Simulation summary

crystal; symmetry; system; method; κL along c at room temperature (r2SCAN-BTE) [W/mK]
rhombohedral ZnMg2N2; R-3m; temperature: 300, grain: 20; r²SCAN; 45.45
BeSc2Se4; Pnma; temperature: 300; r²SCAN; 5.91
orthorhombic HgAsP; Pna2_1; temperature: 300; r²SCAN; 1.36
orthorhombic ScY2H3O3; Imm2; temperature: 300; r²SCAN; 12.83
chalcopyrite ZnSiP2; I-42d; temperature: 300, grain: 20; r²SCAN; 27.88
beta-PbTeO3; -; temperature: 300; r²SCAN; 0.75
rhombohedral WO2; R3m; temperature: 300; r2SCAN+rVV10; 4.27
PtGa2O5; C2/m; temperature: 300; r²SCAN; 14.79